DFT results

TiGe3N4O2 (P1) / r2SCAN+D3(BJ) (remark: doubtful: it includes the strain energy of another functional's geometry) / ΔH_mix relative to Ge2N2O (Cmc21) and Ti2N2O (Cmc21): 27.27 meV atom⁻¹